First-principles data

We ran ωB97X-D3(BJ) on gaseous FeF(CO)3⁻ (triplet, anion of: tricarbonylfluoroiron) and found that its ZPE is 0.679 eV, its lowest harmonic vibrational wavenumber is 62 1/cm and its harmonic wavenumber of the highest-frequency mode is 2073 1/cm.